{"compound": "Ta5Cr", "space_group": "C2/m, no. 12", "system": "uniaxially strained by -2% along [001]", "method": "PET-OMat-S (machine-learned potential)", "strain energy [meV/atom]": 2.778, "uniaxial stress σ (positive in tension) [GPa]": -2.577}
{"compound": "SrSe3", "space_group": "Pc, no. 7", "method": "PET-OMAD-S (machine-learned potential)", "remark": "without LO-TO splitting", "highest-frequency Γ mode without LO–TO splitting [1/cm]": 251}
{"compound": "MgGeTe2", "space_group": "R-3m", "method": "r2SCAN", "volume [Å³/atom]": 27}
{"compound": "ScAl3Ga2N6", "space_group": "P3m1, no. 156", "method": "MACE-MPA-0+D3(BJ) (machine-learned potential)", "G_Hill [GPa]": 75.91, "Hill-averaged Young's modulus [GPa]": 198.6, "elastic stiffness constant C11 [GPa]": 311.9, "elastic stiffness constant C12 [GPa]": 117.2, "elastic stiffness constant C13 [GPa]": 97.22, "elastic stiffness constant C33 [GPa]": 304.1}